DFT results

Task: estimate the DD-PBE0 on HSE06 geometries result for manganese in an interstitial position neighboring boron on a lattice site in Si (charge +1, spin 5/2, about C3v symmetry, nucleus: Si with 4 Si at 2.35 to 2.36 Å, 4.64 Å from the atom with the most spin, mean of 3 alike) (remark: the isotropic part lacks core polarization).
Answer: isotropic ²⁹Si hyperfine coupling a -1.95 MHz and axial ²⁹Si hyperfine coupling b (A∥ = a + 2b) -0.33 MHz

Task: estimate the HSE06 result for a vacant carbon site neighboring phosphorus at the silicon position in 4H-CSi (4H polytype, charge +2, spin 1/2, on the quasi-cubic site of C and the quasi-cubic site of Si, about C3v symmetry, nucleus: Si with 4 C at 1.87 to 1.88 Å, 5.16 Å from the atom with the most spin) (remark: the isotropic part lacks core polarization).
Answer: isotropic ²⁹Si hyperfine coupling a -35.8 MHz and axial ²⁹Si hyperfine coupling b (A∥ = a + 2b) -0.54 MHz

Task: estimate the DD-PBE0 on HSE06 geometries result for zirconium at the silicon position in quartz (O2Si) (space group P3221, No. 154) (charge -1, spin 1/2, about C2 symmetry, nucleus: Si with 4 O at 1.60 to 1.62 Å, 4.96 Å from the atom with the most spin, mean of 2 alike) (remark: a lower, rearranged state exists; the isotropic part lacks core polarization).
Answer: isotropic ²⁹Si hyperfine coupling a -3.00 MHz and axial ²⁹Si hyperfine coupling b (A∥ = a + 2b) -0.20 MHz

Task: estimate the DD-PBE0 on HSE06 geometries result for hydrogen in an interstitial position neighboring carbon at the silicon position in beta-N4Si3 (charge 0, spin 1/2, about Cs symmetry, nucleus: Si with 4 N at 1.72 to 1.80 Å, 2.93 Å from the atom with the most spin, mean of 2 alike) (remark: this charge is never the stable one; the isotropic part lacks core polarization).
Answer: isotropic ²⁹Si hyperfine coupling a -36.2 MHz and axial ²⁹Si hyperfine coupling b (A∥ = a + 2b) -2.81 MHz